Calculated properties

Crystal  Symmetry  System  Method  Remark  Result  experiment
V₄RhAu₃  No. 139  -  HSE12  doubtful: a missing or small moment may come from starting with too little spin, or none  cell volume per atom 14 Å3/atom  -
W3Sn  Pm-3n  -  SCAN+rVV10  -  cell volume per atom 16 Å3/atom  -
Hf2MoIn  P4/mmm  at 2 GPa  PET-OMat-S (machine-learned potential)  without LO-TO splitting  highest optical phonon frequency at Γ 192 cm^-1  -
NbPtNi4  F-43m  -  HSE06 hybrid DFT  -  VRH Poisson's ratio 0.307; polycrystalline longitudinal sound velocity 5.757 km/s; aggregate shear-wave velocity V_S 3.040 km/s; elastic Debye temperature θ_D 441.4 K  -
BaPtZnAl2  I4mm  -  r2SCAN+D3(BJ)-ATM  -  cell volume per atom 21 Å3/atom  -
Mo₃S₄Se₂  No. 8  -  r2SCAN meta-GGA  -  calculated E_gap 0.0 eV  -
rock-salt SrO  No. 225  (001) plane strained biaxially by -1.6%  GGA-PBEsol  -  static dielectric constant ε_0 19  unstrained SrO (Fm-3m): static permittivity 13
ZrTiS6  Pm  -  r2SCAN+D3(BJ)-ATM  -  cell volume per atom 20 Å3/atom  -
CoTiNi₂N  No. 123  in the CoPtNi₂N lattice  GGA-PBEsol  doubtful  net spin moment 0.1 μB/atom  -
ScAlN₂  No. 129  P = 4.5 GPa  r2SCAN meta-GGA  -  cell volume per atom 10 Å3/atom  -
In₂Al₂PSb₃  No. 115  -  r2SCAN meta-GGA  -  C13 41.25 GPa; C33 82.35 GPa; C44 38.21 GPa; VRH Poisson's ratio 0.270; H_V (empirical estimate) 4.527 GPa; polycrystalline longitudinal sound velocity 4.484 km/s  -
BaGa₄Zn₃  No. 123  -  AM05  -  calculated E_gap 0.0 eV  -
LaCu₂BiO₂S₂  No. 99  -  SevenNet-l3i5 (machine-learned potential)  -  Hill shear modulus 22.02 GPa; VRH Young's modulus 59.74 GPa; C11 132.8 GPa; C12 44.71 GPa; C13 46.51 GPa; C33 92.15 GPa  -
LaHTeSe  No. 6  -  r2SCAN meta-GGA  -  calculated E_gap 2.2 eV  -
RbMgAgTe₂  No. 119  uniaxial strain ε = +1% along [001]  DD-r2SCANH  -  calculated smallest valence-to-conduction band gap at the same k-point 2.981 eV  -
CsLiZnS₂  No. 119  -  GGA-PBEsol  -  cell volume per atom 22 Å3/atom  -
CdHg₂Zn₃Te₆  No. 25  -  TASK  -  conduction-band effective mass 0.10 mₑ  -
TaSnS3Se  P3m1  -  rVV10  -  frequency of the lowest Γ-point optical mode (negative values denote imaginary frequencies) -65.67 cm^-1  -
Na2Fe2OTe2  I4/mmm  -  CHGNet 0.3.0 (machine-learned potential)  -  Hill shear modulus 12.29 GPa; VRH Young's modulus 33.61 GPa; C11 85.82 GPa; C12 62.62 GPa; C13 24.81 GPa; C33 39.18 GPa  -
HgInAlTe4  I-4  -  HSE06 hybrid DFT  -  calculated E_gap 1.5 eV  -
HfZrMoRh  P4mm  -  GGA-PBEsol  -  C13 122.3 GPa; C33 292.2 GPa; C44 63.21 GPa; directionally averaged bare plasma frequency 4.594 eV; ab-plane unscreened plasma frequency 4.752 eV; intraband plasma frequency ω_p (E ∥ c) 4.261 eV  -
MgZn2PBr3  Pm  -  GGA-PBEsol  -  frequency of the lowest Γ-point optical mode (negative values denote imaginary frequencies) 39.96 cm^-1; direction-averaged optical dielectric constant 4.728; directionally averaged long-wavelength refractive index 2.174  -
Ca₄PCl₅  No. 12  uniaxial strain ε = +2% along [100]  DFT-LDA  -  calculated smallest valence-to-conduction band gap at the same k-point 1.795 eV  -
Sr2FeTaO6  Fm-3m  -  r2SCAN meta-GGA  not the ground state  frequency of the highest optical mode at Γ in the computed cell 861.2 cm^-1; maximum site-projected spin moment 4.077 μ_B  -